Ca4GeTe3S2 in P1 by DFT (r2SCAN) → volume 29 Å³ per atom